## H at the coincidence interface of Rh(111) with N-terminated WC-type TaN(0001), most stable site, one solute atom per 1.00 nm², matched at 16:13 surface cells, rotated by 13.9°, TaN strained by 1.5% and 1.5%
r2SCAN results
remark: an idealized interface, with no sites tried inside the TaN
smallest H-Rh spacing around the H solute: 1.80 Å
H solute charge from Bader analysis: -0.12 e
Voronoi volume of the H solute: 11.8 Å3